Nb3MoW [Cmcm, orthorhombic] | LDA | density of states N(E) averaged over approximately EF ± 0.4 eV 0.871 states/eV per atom
Ba9TeSe2 [C2/m] | HSE06 | density of states N(E) averaged over approximately EF ± 0.4 eV 1.023 states/eV per atom | maximum phonon frequency at Γ (simulation cell) 111.8 cm-1 | energy relative to the composition-weighted average of Ba3Se and Ba3Te in their R-3m forms 3.584 meV per atom
Y6C3Se2S [C2/m, monoclinic], at 4.5 GPa | vdW-DF3-opt1 | density of states N(E) averaged over approximately EF ± 0.4 eV 0.152 states/eV per atom
FeIr5 [Cmmm, orthorhombic], +2.4% uniaxial strain along [100] | HSE06 | density of states N(E) averaged over approximately EF ± 0.4 eV 0.617 states/eV per atom | maximum atom-resolved spin moment 3.672 μB | strain energy 9.227 meV per atom | stress along the uniaxial loading direction (positive for tension) 9.012 GPa
Ba2Cd2Au4ZnAg [C222, orthorhombic] | vdW-DF-C09 | density of states N(E) averaged over approximately EF ± 0.4 eV 0.402 states/eV per atom
CdSnAsSb [Cm] | rev-vdW-DF2 | density of states N(E) averaged over approximately EF ± 0.4 eV 0.121 states/eV per atom
LaLuAg2Cu2Zn6 [Imm2, orthorhombic], +0.8% biaxial strain in the (010) plane | r²SCAN | density of states N(E) averaged over approximately EF ± 0.4 eV 0.457 states/eV per atom | strain energy 1.062 meV per atom | direction-averaged in-plane stress σip (positive for tension) 1.172 GPa
TaNiCo4 [F-43m, cubic] | PBEsol | density of states N(E) averaged over approximately EF ± 0.4 eV 1.464 states/eV per atom | spin polarization near the Fermi level -53.18 % | VRH shear modulus G 100.7 GPa | VRH Young's modulus 264.8 GPa | elastic constant C11 370.2 GPa | elastic constant C12 172.6 GPa
MnCoB [Ima2, orthorhombic] | LDA | density of states N(E) averaged over approximately EF ± 0.4 eV 0.927 states/eV per atom | spin polarization near the Fermi level 21.94 % | maximum atom-resolved spin moment 1.749 μB
Pb3Ge5 [Pmm2, orthorhombic] | r²SCAN | density of states N(E) averaged over approximately EF ± 0.4 eV 0.177 states/eV per atom
SrMg2Cu2 [Fmmm, orthorhombic] | MS0 | density of states N(E) averaged over approximately EF ± 0.4 eV 0.496 states/eV per atom
ordered Nb2Te0.5Se0.5 [Imma, orthorhombic] | LDA (VWN) | density of states N(E) averaged over approximately EF ± 0.4 eV 0.628 states/eV per atom
CSi2 [P2/m, monoclinic] | PBEsol | density of states N(E) averaged over approximately EF ± 0.4 eV 0.174 states/eV per atom
TaNbCo4Al6 [I4/mmm, tetragonal] | HSE06 | density of states N(E) averaged over approximately EF ± 0.4 eV 0.312 states/eV per atom
TaGa2Co [F222] | PBEsol (remark: doubtful: it relaxed to a cell whose proportions differ from the given one's by over 8%) | density of states N(E) averaged over approximately EF ± 0.4 eV 0.703 states/eV per atom | maximum phonon frequency at Γ (simulation cell) 266.8 cm-1 | energy relative to the composition-weighted average of TaCo3 and TaGa3 in their I4/mmm forms 94.72 meV per atom
Nb3CoIr2Al6 [Cmmm, orthorhombic] | SCAN | density of states N(E) averaged over approximately EF ± 0.4 eV 0.334 states/eV per atom
Ti3Ta3C2N4 [P3m1, trigonal] | WC | density of states N(E) averaged over approximately EF ± 0.4 eV 0.373 states/eV per atom
Zr4PtCu [P4/mmm] | HSE06 | density of states N(E) averaged over approximately EF ± 0.4 eV 0.496 states/eV per atom
Pt2CoNiCu2Al4 [Cm, monoclinic] | WC | density of states N(E) averaged over approximately EF ± 0.4 eV 0.563 states/eV per atom
TiCr3N4 [Pm-3m] | AM05 (remark: not the ground state) | density of states N(E) averaged over approximately EF ± 0.4 eV 0.692 states/eV per atom | spin polarization near the Fermi level 49.57 % | maximum atom-resolved spin moment 2.376 μB
WMoRhAl9 [P312, trigonal] | WC | density of states N(E) averaged over approximately EF ± 0.4 eV 0.351 states/eV per atom
Mg2GaSi [C2, monoclinic] | LDA | density of states N(E) averaged over approximately EF ± 0.4 eV 0.214 states/eV per atom
Co2AlSi [Immm, orthorhombic] | AM05 | density of states N(E) averaged over approximately EF ± 0.4 eV 0.530 states/eV per atom | spin polarization near the Fermi level 8.05 % | maximum atom-resolved spin moment 0.552 μB
V2MoTi [Immm] | r²SCAN | density of states N(E) averaged over approximately EF ± 0.4 eV 1.573 states/eV per atom | maximum phonon frequency at Γ (simulation cell) 256.5 cm-1
Mo2Si [I4/mcm] | r2SCAN+D3(BJ)+SOC | density of states N(E) averaged over approximately EF ± 0.4 eV 0.681 states/eV per atom
Sn5ZnS3Se3 [R3, rhombohedral], on the lattice of Cd5ZnS3Se3 | LDA | density of states N(E) averaged over approximately EF ± 0.4 eV 0.338 states/eV per atom
Mg2Sc2Co [I4/mmm, tetragonal] | r²SCAN | density of states N(E) averaged over approximately EF ± 0.4 eV 0.405 states/eV per atom | spin polarization near the Fermi level 19.93 % | maximum atom-resolved spin moment 1.456 μB
Hf3SnSe8 [P2, monoclinic] | LDA | density of states N(E) averaged over approximately EF ± 0.4 eV 0.264 states/eV per atom
Pd5Ge7 [I4mm, tetragonal] | vdW-DF | density of states N(E) averaged over approximately EF ± 0.4 eV 0.387 states/eV per atom
Ir2CuPtAl4 [C222, orthorhombic] | PBEsol | density of states N(E) averaged over approximately EF ± 0.4 eV 0.317 states/eV per atom | VRH shear modulus G 93.61 GPa | VRH Young's modulus 243.3 GPa | maximum phonon frequency at Γ (simulation cell) 477.6 cm-1 | energy relative to the composition-weighted average of IrCuAl2 and IrPtAl2 in their Cmme forms -28.04 meV per atom | νH 0.299
SrCa3Zn6Ga2 [R3m, rhombohedral] | r2SCAN+SOC | density of states N(E) averaged over approximately EF ± 0.4 eV 0.458 states/eV per atom
Nb3ZrTi2N6 [P4/mmm, tetragonal] | r²SCAN | density of states N(E) averaged over approximately EF ± 0.4 eV 0.451 states/eV per atom